Al3InAs4 (P-43m), at 1.5 GPa / r2SCAN0 / calculated direct band gap: 3.012 eV
2H-SiC (P6₃mc), +2.4% shear strain between [11-20] and [1-100] / LMBJ / calculated direct band gap: 4.829 eV; vs experiment: unstrained SiC (3C, F-43m): smallest direct gap = 6.0 eV (298 K)